Q: What does PBEsol on rescaled r²SCAN geometries give for a free-standing (0001) slab, 1.07 nm thick, of Ru [P6$_3$/mmc] (5-atomic-layer slab, ordered Cl adsorption on the top side at a coverage of 7.9 × 10¹⁴ atoms/cm², conduction along [1$\bar{1}$00] at 300 K) (remark: not checked against measurements; the adsorbed atoms are so close that they probably repel and overlap)?
A: The ballistic conductance per unit width is 20.0 G₀/nm, the ballistic conductance per unit area is 1.46 ×10¹⁵ S/m², the bulk-normalized ballistic conductance per area is 1.03, the σ/σ$_{bulk}$ (same constant τ) is 0.762 and the G$_{bal}$/G$_{bal}$,clean along the same crystal direction is 0.819.

Task: estimate the PBEsol on rescaled r²SCAN geometries result for a free-standing (111) slab, 3.99 nm thick, of CoSi$_2$ [Fm$\bar{3}$m] (39 atomic planes, Si termination top and bottom, bulk-truncated d$_{12}$(Si–Co) = 0.77 Å, 300 K, I ∥ [10$\bar{1}$]) (remark: not checked against measurements).
Answer: G$_{ball}$/W (ΔE$_F$ = -0.2 eV) 41.7 G₀/nm, G$_{ball}$/W (ΔE$_F$ = -0.1 eV) 39.6 G₀/nm, G$_{ball}$/W (ΔE$_F$ = +0.1 eV) 36.6 G₀/nm and G$_{ball}$/W (ΔE$_F$ = +0.2 eV) 34.0 G₀/nm

Task: estimate the r²SCAN on rescaled PBEsol geometries result for a free-standing (100) slab, 1.84 nm thick, of CoAl [Pm$\bar{3}$m] (13-atomic-layer slab, Al termination on both surfaces, 300 K, current ∥ [011]) (remark: not checked against measurements).
Answer: ballistic conductance per unit width 11.3 G₀/nm, ballistic conductance per unit area 0.479 ×10¹⁵ S/m², bulk-normalized ballistic conductance per area 1.26, σ/σ$_{bulk}$ (same constant τ) 1.31 and G↑/(G↑ + G↓) in the ballistic limit (↑ = majority spin) 70 %

Q: What does PBEsol on rescaled r²SCAN geometries give for a free-standing (110) slab, 1.21 nm thick, of NiAl [Pm$\bar{3}$m] (6 monolayers, 300 K, transport along [001]) (remark: not checked against measurements)?
A: The ballistic conductance per unit width is 15.7 G₀/nm, the ballistic conductance per unit area is 1.00 ×10¹⁵ S/m², the bulk-normalized ballistic conductance per area is 1.01 and the σ/σ$_{bulk}$ (same constant τ) is 0.859.

Q: What does PBEsol + non-self-consistent spin-orbit coupling give for a free-standing 1.11 nm thick (110) film of Pt [Fm-3m] (8 atomic layers, 300 K, current along [1-10]) (remark: not checked against measurements)?
A: The ballistic conductance per unit width is 19.8 G₀/nm, the ballistic conductance per unit area is 1.39 ×10¹⁵ S/m², the bulk-normalized ballistic conductance per area is 0.787 and the σ/σ$_{bulk}$ (same constant τ) is 0.594.

Task: estimate the PBEsol on rescaled r²SCAN geometries result for a free-standing (001) slab, 0.39 nm thick, of MoSi$_2$ [I4/mmm] (3 atomic planes, Si termination top and bottom, bulk-truncated d$_{12}$(Si–Mo) = 1.29 Å, 300 K, I ∥ [010]) (remark: not checked against measurements; the relaxation wasn't fully converged; functionals differ widely on its moments).
Answer: G$_{ball}$/W (ΔE$_F$ = -0.2 eV) 7.24 G₀/nm, G$_{ball}$/W (ΔE$_F$ = -0.1 eV) 7.68 G₀/nm, G$_{ball}$/W (ΔE$_F$ = +0.1 eV) 8.22 G₀/nm and G$_{ball}$/W (ΔE$_F$ = +0.2 eV) 6.82 G₀/nm

Q: What does RPBE on rescaled r²SCAN geometries give for a free-standing (111) slab, 2.2 nm thick, of Rh [Fm$\bar{3}$m] (10 monolayers, 300 K, transport along [1$\bar{2}$1]) (remark: not checked against measurements; functionals differ widely on its moments)?
A: The G$_{ball}$/W (ΔE$_F$ = -0.2 eV) is 52.8 G₀/nm, the G$_{ball}$/W (ΔE$_F$ = -0.1 eV) is 52.3 G₀/nm, the G$_{ball}$/W (ΔE$_F$ = +0.1 eV) is 49.0 G₀/nm and the G$_{ball}$/W (ΔE$_F$ = +0.2 eV) is 50.5 G₀/nm.

Task: estimate the RPBE on rescaled r²SCAN geometries result for a free-standing (10$\bar{1}$0) slab, 0.56 nm thick, of MoP [P$\bar{6}$m2] (asymmetric slab of 4 atomic layers, P-terminated top surface, T = 300 K, transport along [1$\bar{2}$10]) (remark: not checked against measurements).
Answer: ballistic conductance per unit width 3.52 G₀/nm, ballistic conductance per unit area 0.484 ×10¹⁵ S/m², bulk-normalized ballistic conductance per area 0.801 and σ/σ$_{bulk}$ (same constant τ) 0.509

Q: What does RPBE on rescaled r²SCAN geometries give for a free-standing (110) slab, 1.36 nm thick, of Ir [Fm$\bar{3}$m] (10 monolayers, 300 K, transport along [1$\bar{1}$0]) (remark: not checked against measurements)?
A: The ballistic conductance per unit width is 26.6 G₀/nm, the ballistic conductance per unit area is 1.50 ×10¹⁵ S/m², the bulk-normalized ballistic conductance per area is 0.752 and the σ/σ$_{bulk}$ (same constant τ) is 0.516.

Q: What does RPBE on rescaled r²SCAN geometries give for a free-standing (100) slab, 1.02 nm thick, of Al$_3$Sc [Pm$\bar{3}$m] (thickness 5 atomic layers, two Al-terminated surfaces, plus an ordered top-side Cl adlayer, areal density 6 at./nm², T = 300 K, I ∥ [011]) (remark: not checked against measurements)?
A: The ballistic conductance per unit width is 5.52 G₀/nm, the ballistic conductance per unit area is 0.414 ×10¹⁵ S/m², the bulk-normalized ballistic conductance per area is 0.737, the σ/σ$_{bulk}$ (same constant τ) is 0.586 and the G$_{bal}$/G$_{bal}$,clean along the same crystal direction is 0.766.

Task: estimate the RPBE on rescaled r²SCAN geometries result for a free-standing (111) slab, 3.1 nm thick, of Cu [Fm$\bar{3}$m] (15-atomic-layer slab, ordered H adsorption on the top side at a coverage of 9 × 10¹⁴ atoms/cm², conduction along [10$\bar{1}$] at 300 K) (remark: not checked against measurements).
Answer: ballistic conductance per unit width 32.4 G₀/nm, ballistic conductance per unit area 0.789 ×10¹⁵ S/m², bulk-normalized ballistic conductance per area 0.706, σ/σ$_{bulk}$ (same constant τ) 0.532 and G$_{bal}$/G$_{bal}$,clean along the same crystal direction 0.713

Q: What does PBEsol on rescaled r²SCAN geometries give for a free-standing (100) slab, 0.64 nm thick, of TiN [Fm$\bar{3}$m] (3-atomic-layer slab, ordered O adsorption on the top side at a coverage of 5.6 × 10¹⁴ atoms/cm², conduction along [001] at 300 K) (remark: not checked against measurements; partly reconstructed from the ideal cut)?
A: The ballistic conductance per unit width is 5.94 G₀/nm, the ballistic conductance per unit area is 0.729 ×10¹⁵ S/m², the bulk-normalized ballistic conductance per area is 0.644, the σ/σ$_{bulk}$ (same constant τ) is 0.498 and the G$_{bal}$/G$_{bal}$,clean along the same crystal direction is 0.673.

Task: estimate the PBEsol on rescaled r²SCAN geometries result for a free-standing 1.4 nm thick (110) film of Ta [Im-3m] (6 atomic layers, 300 K, current along [001]) (remark: not checked against measurements).
Answer: ballistic conductance per unit width 30.0 G₀/nm, ballistic conductance per unit area 1.67 ×10¹⁵ S/m², bulk-normalized ballistic conductance per area 0.904 and σ/σ$_{bulk}$ (same constant τ) 0.814

Q: What does RPBE on rescaled r²SCAN geometries give for a free-standing (010) slab, 1.17 nm thick, of NiSi [Pnma] (7-atomic-layer slab, ordered H adsorption on the top side at a coverage of 3.5 × 10¹⁴ atoms/cm², conduction along [001] at 300 K) (remark: not checked against measurements)?
A: The ballistic conductance per unit width is 5.37 G₀/nm, the ballistic conductance per unit area is 0.351 ×10¹⁵ S/m², the bulk-normalized ballistic conductance per area is 0.716, the σ/σ$_{bulk}$ (same constant τ) is 0.401 and the G$_{bal}$/G$_{bal}$,clean along the same crystal direction is 0.790.

Task: estimate the r²SCAN on rescaled PBEsol geometries result for a free-standing (0001) slab, 1.19 nm thick, of Co [P6$_3$/mmc] (6 monolayers, 300 K, transport along [11$\bar{2}$0]) (remark: not checked against measurements; a lower magnetic state may have been missed).
Answer: ballistic conductance per unit width 15.5 G₀/nm, ballistic conductance per unit area 1.00 ×10¹⁵ S/m², bulk-normalized ballistic conductance per area 0.946, σ/σ$_{bulk}$ (same constant τ) 1.11 and G↑/(G↑ + G↓) in the ballistic limit (↑ = majority spin) 57 %

Task: estimate the PBEsol + non-self-consistent spin-orbit coupling on rescaled r²SCAN geometries result for a free-standing 1.18 nm thick (001) film of NbAs [I41md] (8 atomic layers, unlike faces with the top one Nb-terminated, with 8.3 Cl atoms/nm² adsorbed in an ordered layer on the top face, 300 K, current along the more conductive in-plane <100> axis) (remark: not checked against measurements).
Answer: ballistic conductance per unit width 7.70 G₀/nm, ballistic conductance per unit area 0.511 ×10¹⁵ S/m², bulk-normalized ballistic conductance per area 11.0 and σ/σ$_{bulk}$ (same constant τ) 9.27

Q: What does PBEsol on rescaled r²SCAN geometries give for a free-standing (111) slab, 1.18 nm thick, of Mo [Im$\bar{3}$m] (13 monolayers, 300 K, transport along [1$\bar{2}$1]) (remark: not checked against measurements)?
A: The G$_{ball}$/W (ΔE$_F$ = -0.2 eV) is 10.2 G₀/nm, the G$_{ball}$/W (ΔE$_F$ = -0.1 eV) is 9.46 G₀/nm, the G$_{ball}$/W (ΔE$_F$ = +0.1 eV) is 6.86 G₀/nm and the G$_{ball}$/W (ΔE$_F$ = +0.2 eV) is 8.42 G₀/nm.

Task: estimate the PBEsol on rescaled r²SCAN geometries result for a free-standing (111) slab, 4.98 nm thick, of Ag [Fm$\bar{3}$m] (21 monolayers, 300 K, transport along [10$\bar{1}$]) (remark: not checked against measurements).
Answer: G$_{ball}$/W (ΔE$_F$ = -0.2 eV) 56.6 G₀/nm, G$_{ball}$/W (ΔE$_F$ = -0.1 eV) 57.0 G₀/nm, G$_{ball}$/W (ΔE$_F$ = +0.1 eV) 58.1 G₀/nm and G$_{ball}$/W (ΔE$_F$ = +0.2 eV) 58.4 G₀/nm

Q: What does r²SCAN give for a free-standing (0001) slab, 2.98 nm thick, of WC [P$\bar{6}$m2] (21-atomic-layer slab, W termination on both surfaces, 300 K, current ∥ [11$\bar{2}$0]) (remark: not checked against measurements)?
A: The G$_{ball}$/W (ΔE$_F$ = -0.2 eV) is 14.9 G₀/nm, the G$_{ball}$/W (ΔE$_F$ = -0.1 eV) is 13.5 G₀/nm, the G$_{ball}$/W (ΔE$_F$ = +0.1 eV) is 9.78 G₀/nm and the G$_{ball}$/W (ΔE$_F$ = +0.2 eV) is 8.88 G₀/nm.

Task: estimate the r²SCAN result for a free-standing (110) slab, 1.48 nm thick, of RuAl [Pm$\bar{3}$m] (7 monolayers, 300 K, transport along [001]) (remark: not checked against measurements; magnetic here, unlike the bulk, perhaps spuriously; functionals differ widely on its moments).
Answer: ballistic conductance per unit width 21.0 G₀/nm, ballistic conductance per unit area 1.10 ×10¹⁵ S/m², bulk-normalized ballistic conductance per area 0.869, σ/σ$_{bulk}$ (same constant τ) 0.722 and G↑/(G↑ + G↓) in the ballistic limit (↑ = majority spin) 51 %

Task: estimate the PBEsol on rescaled r²SCAN geometries result for a free-standing 1.14 nm thick (110) film of WSi2 [I4/mmm] (5 atomic layers, 300 K, current along [1-1-1]) (remark: not checked against measurements).
Answer: ballistic conductance per unit width 6.59 G₀/nm, ballistic conductance per unit area 0.450 ×10¹⁵ S/m², bulk-normalized ballistic conductance per area 2.68 and σ/σ$_{bulk}$ (same constant τ) 1.41

Q: What does RPBE on rescaled r²SCAN geometries give for a free-standing (110) slab, 0.99 nm thick, of CuAl$_2$ [I4/mcm] (9-layer slab, Al-terminated on both sides, outermost Al–Al interlayer spacing 1.35 Å before relaxation, ordered N adlayer on the top surface at 4.9 atoms/nm², transport along [001] at 300 K) (remark: not checked against measurements)?
A: The ballistic conductance per unit width is 6.54 G₀/nm, the ballistic conductance per unit area is 0.502 ×10¹⁵ S/m², the bulk-normalized ballistic conductance per area is 0.445, the σ/σ$_{bulk}$ (same constant τ) is 0.228 and the G$_{bal}$/G$_{bal}$,clean along the same crystal direction is 0.557.

Task: estimate the r²SCAN result for a free-standing 0.21 nm thick (110) film of RuSi [Pm-3m] (1 atomic layer, 300 K, current along [1-10]) (remark: not checked against measurements; magnetic here, unlike the bulk, perhaps spuriously).
Answer: G$_{ball}$/W (ΔE$_F$ = -0.2 eV) 4.36 G₀/nm, G$_{ball}$/W (ΔE$_F$ = -0.1 eV) 4.30 G₀/nm, G$_{ball}$/W (ΔE$_F$ = +0.1 eV) 4.13 G₀/nm and G$_{ball}$/W (ΔE$_F$ = +0.2 eV) 4.02 G₀/nm

Q: What does r²SCAN give for a free-standing (111) slab, 1.84 nm thick, of Al [Fm$\bar{3}$m] (8 monolayers, 300 K, transport along [1$\bar{2}$1]) (remark: not checked against measurements)?
A: The G$_{ball}$/W (ΔE$_F$ = -0.2 eV) is 28.5 G₀/nm, the G$_{ball}$/W (ΔE$_F$ = -0.1 eV) is 27.9 G₀/nm, the G$_{ball}$/W (ΔE$_F$ = +0.1 eV) is 26.9 G₀/nm and the G$_{ball}$/W (ΔE$_F$ = +0.2 eV) is 27.7 G₀/nm.

Task: estimate the r²SCAN result for a free-standing (111) slab, 3.02 nm thick, of W [Im$\bar{3}$m] (33 monolayers, 300 K, transport along [10$\bar{1}$]) (remark: not checked against measurements).
Answer: ballistic conductance per unit width 16.1 G₀/nm, ballistic conductance per unit area 0.413 ×10¹⁵ S/m², bulk-normalized ballistic conductance per area 0.522 and σ/σ$_{bulk}$ (same constant τ) 0.273

Q: What does PBEsol + non-self-consistent spin-orbit coupling on rescaled r²SCAN geometries give for a free-standing (110) slab, 1.05 nm thick, of RhAl [Pm$\bar{3}$m] (5 monolayers, 300 K, transport along [001]) (remark: not checked against measurements)?
A: The ballistic conductance per unit width is 9.14 G₀/nm, the ballistic conductance per unit area is 0.674 ×10¹⁵ S/m², the bulk-normalized ballistic conductance per area is 1.41 and the σ/σ$_{bulk}$ (same constant τ) is 1.22.

Task: estimate the r²SCAN result for a free-standing (100) slab, 0.84 nm thick, of PtSi [Pnma] (12 atomic planes, Si termination top and bottom, bulk-truncated d$_{12}$(Si–Pt) = 0.96 Å, 300 K, I ∥ [010]) (remark: not checked against measurements).
Answer: ballistic conductance per unit width 5.69 G₀/nm, ballistic conductance per unit area 0.524 ×10¹⁵ S/m², bulk-normalized ballistic conductance per area 1.22 and σ/σ$_{bulk}$ (same constant τ) 1.23

Task: estimate the r²SCAN result for a free-standing 0.31 nm thick (111) film of NiSi2 [Fm-3m] (3 atomic layers, both faces Si-terminated and cut 0.78 Å above the next Ni layer, 300 K, current along [10-1]) (remark: not checked against measurements).
Answer: G$_{ball}$/W (ΔE$_F$ = -0.2 eV) 2.81 G₀/nm, G$_{ball}$/W (ΔE$_F$ = -0.1 eV) 3.62 G₀/nm, G$_{ball}$/W (ΔE$_F$ = +0.1 eV) 4.55 G₀/nm and G$_{ball}$/W (ΔE$_F$ = +0.2 eV) 4.45 G₀/nm